Simulation summary

Compound & Space group & System & Theory & Remark & Result \\
\hline
4H-SiC & P63mc & Ga on Si's site next to S on C's site, 4H polytype, charge 0, spin 1/2, on the hexagonal site of C and the hexagonal site of Si, about C1 symmetry, nucleus: Ga with 3 C at 1.94 to 1.95 Å and 1 S at 2.28 Å, part of the defect, 3.63 Å from the atom with the most spin & PBEsol on HSE06 geometries & may not be the lowest state of this charge; the cell is far too small for this state; sensitive to the k-mesh; rough, as it's sensitive to the k-mesh; the isotropic part lacks core polarization & isotropic ⁶⁹Ga hyperfine coupling a 5.83 MHz; axial ⁶⁹Ga hyperfine coupling b (A∥ = a + 2b) -0.08 MHz \\
HfO$_2$($\bar{1}$11) (monoclinic, hydroxylated, terminal OH 2.3/nm², bridging OH 2.3/nm²) & - & band of the antisymmetric C-H stretch of CH3 bonded to C (3 modes per cell) at the reacting site after the step O-H* + AlEt3 → O-AlEt2* + C2H6, A$_{cell}$ = 1.3 nm² & r2SCAN+rVV10 & not checked against measurements; the product may have lower forms & infrared intensity (per cell, field normal to the surface) 68 km/mol \\
InSb (indium antimonide) & No. 216 & under (111)[$\bar{1}$$\bar{1}$2] shear, all other stress components relaxed & r2SCAN & - & lowest phonon frequency (over a small supercell's wavevectors without the translations, negative if imaginary, at 28% shear strain) 0.64 THz \\
ferroelectric LiNbO3 & R3c & Cd on Nb's site, in the growth that favours it most, with chemical potentials relative to the elements of -1.44 eV for Cd and -7.72 eV for Nb & r2SCAN with HSE06 band edges & the defect may not keep this charge in a larger cell; not checked against measurements & formation energy with Fermi level at valence band top (charge -4) 14.96 eV \\
GaN(0001)-(2×2):H with N adatoms & - & reaction NH2(g) + H* → NH3(g) (abstraction by a radical) at a surface N adatom, lateral cell area of 1.05 nm² & r2SCAN+rVV10 & this method missed its lab check on barriers; the products lie above the transition state; the saddle covers only part of the step; the saddle may be that of another motion; the surface has already gained unpaired spins & overall barrier (largest rise from any state to a later one, desorption included) 1.78 eV \\
amorphous phase of Zn$_2$SiO$_4$ & - & reaction Zn-O + HF → Zn-F + H-O of one molecule with one Zn-O bond, reacting bond 2.03 Å, picked for a low product, attacked Zn CN(O) = 4, leaving O CN = 1 Si + 2 Zn, angles to the bond 91°/139° & PBE0-D3(BJ) on r2SCAN+rVV10 geometries & a learned potential made the glass; the molecule splits at another bond first; the attacked bond doesn't fully break & calculated gap of the cell at Γ (in the product) 4.83 eV \\
Mg at the (11-23)[1-100] symmetric tilt grain boundary in hcp Ru & - & substituting for Ru, 1.21 solute atoms per nm² & r2SCAN + Landauer transport & this method missed its lab check on pure metals' clean boundaries; may not be converged & specific resistance added to the clean boundary's 0.016 fΩ m²; specific resistance 0.665 fΩ m²; mean electron reflection probability 53.7 %; Landauer conductance per area 0.8069 ×10¹⁵ S/m² \\
reaction MoO(acac)2(OH)* → MoO(acac)2* + OH* on Mo(111) & - & acac: acetylacetonate & RPBE//rev-vdW-DF2 & close to its periodic image, so may depend on the cell's size & activation barrier from the adsorbed reactant 0.24 eV \\
interstitial-type O defect near the boundary of non-crystalline HfO$_2$ on non-crystalline Al$_2$O$_3$ & - & distance to interface 2 = 5.1 Å, in a-Al$_2$O$_3$, CN(O) = 2 at q = +2, CN(Al) = 3 at q = -2 & TASK & one site in one model; includes a wider rearrangement of the stack; the defect moves or rebonds away from this site; not converged with the cell's size; the same calculation in HSE06 missed its lab check & effective correlation energy U (charge -1) -1.00 eV \\
an intermediate of the gas-phase ligand exchange MoH(O)2Cl + AlH3 → MoH2(O)2 + AlH2Cl & - & singlet, whose only reacting bonds are the old Mo-Cl and the new Mo-H & r2SCAN-D4//ωB97X-D3(BJ) & not checked against measurements & enthalpy at 298 K relative to the separated reactants -161.0 kJ/mol \\
gas-phase reaction Pt(acac)2 + O → Pt(CH$_3$C(O)CHC(CH$_2$)O)(acac) + OH & - & acac: acetylacetonate & r2SCAN-D4//ωB97X-D3(BJ) & the same calculation in ωB97M-V missed its lab check on transition metals' reaction enthalpies & reaction enthalpy at 298 K -66.3 kJ/mol \\
parallel WSi$_2$N$_4$ bilayer sliding from AbBcBbA BcCaCcB to AbBcBbA CaAbAaC stacking & - & biaxial strain ε = -4%, site order: bottom to top, uppercase = anion & rev-vdW-DF2 & not checked against measurements; this method probably binds layers somewhat too strongly & interlayer binding energy 23.59 meV/Å²; sliding barrier 8.43 meV per unit cell; sliding barrier per area 1.248 meV/Å² \\